* Fe2NiPdTe8 (iron nickel palladium telluride) in C2/m, no. 12: DFT-r2SCAN (remark: doubtful: it includes the strain energy of another functional's geometry) formation energy -0.11 eV per atom
* SrRh6Sn3As (strontium rhodium tin arsenide) in P-6m2, no. 187, +2.25% shear, axes [11-20] and [1-100]: DFT-r2SCAN mean distance to the nearest neighbour 2.613 Å, shortest distance from As to its first shell of neighbours 2.471 Å, longest distance from As to its first shell of neighbours 2.573 Å
* Pd-Au-Bi compound Pd5AuBi4 in Immm, no. 71, +0.75% shear, axes [010] and [001]: DFT-r2SCAN density of states within about 0.2 eV of the Fermi level 0.444 states/eV per atom, energy relative to the unstrained cell 0.054 meV/atom, shear stress 0.106 GPa
* Mn2Pd3Al in P4mm, spins alternating (110) planes: MS-PBEl (remark: doubtful: it includes the strain energy of another functional's geometry) energy relative to the ferromagnetic start 42.22 meV per Mn atom
* Sc4As3S in Cmmm, no. 65: DFT-PBEsol volume 19.1 Å³ per atom
* CaAg2Se4 (calcium silver selenide) in I41/a, no. 88, at a pressure of 2 GPa: DFT-r2SCAN change in volume -4.620 %
* ScZn3AlO6 (scandium zinc aluminum oxide) in R3m, no. 160: M08-SO computed band gap 6.58 eV
* ZnAl2HfN4 (zinc aluminum hafnium nitride) in I-42m, no. 121: DD-r²SCANH computed band gap 4.21 eV
* PtPdSi2 in P21/m, +1.2% biaxial strain in the (010) plane: optB88-vdW volume 15.7 Å³ per atom
* CsCoS2 (cesium cobalt sulfide) in Immm, no. 71, (100)-plane biaxial strain: -1.5%: PET-OMat-S (machine-learned potential) (remark: doubtful: it relaxed to a cell whose proportions differ from the given one's by over 8%) volume 28.1 Å³ per atom
* Eu-Au compound EuAu in Cmcm, no. 63: DFT-r2SCAN net magnetic moment 3.64 μB per atom
* Mn-Pt-Ni compound Mn3Pt4Ni in Cmmm, no. 65: DFT-r2SCAN density of states within about 0.4 eV of the Fermi level 0.558 states/eV per atom, largest spin moment on one atom 3.898 μB
* Ba2Sc2O5 (barium scandium oxide) in P4/mmm, no. 123, at a pressure of 20 GPa: DFT-HSE06 computed band gap 3.14 eV
* Y-Hg-Ga compound YHg2Ga2 in I4/mmm, no. 139: MS-PBEl density of states within about 0.2 eV of the Fermi level 0.205 states/eV per atom
* WMo3S6Se2 in Imm2, +3.6% shear strain between [001] and [100]: DFT-HSE06 computed smallest direct gap 1.480 eV
* Ta2Se5 in Pmmn, -1% biaxial strain in the (001) plane: HSE06+D3 (remark: doubtful) hole mass (harmonic mean over directions) 0.678 m_e
* Hf2ZrCrN4 (hafnium zirconium chromium nitride) in Pmmm, no. 47: HSE12s bulk modulus 255 GPa
* NiSiP2 in P-4m2, C222 order: PBEsol+DMFT largest lasting moment of a d shell in the paramagnet 0.089 μB, largest instantaneous moment of a d shell 1.019 μB, mass enhancement of the quasiparticles 1.231
* K3NaNb4O12 in Im-3m: DFT-HSE06 formation energy -2.63 eV per atom
* CoPtNi2Ge2 in P4mm: SCAN+rVV10 (remark: doubtful: a missing or small moment may come from starting with too little spin, or none) density of states within about 0.2 eV of the Fermi level 0.710 states/eV per atom
* Fe-Co-Mn compound FeCo4Mn8 in C2/m, no. 12, at a pressure of 8 GPa: DFT-PBEsol (remark: doubtful) spin polarisation near the Fermi level 10.05 %, largest spin moment on one atom 1.064 μB
* Ni3InSn2 in P6/mmm: r²SCAN-L density of states within about 0.2 eV of the Fermi level 0.371 states/eV per atom
* Hf-Ni-Ag-Al compound HfNiAgAl in F-43m, no. 216: SevenNet-0 (machine-learned potential) bulk modulus 130 GPa
* Ti4Ru6Bi2SbAs in Cm, -3% biaxial strain in the (001) plane: B3LYP (remark: doubtful) computed band gap 0.90 eV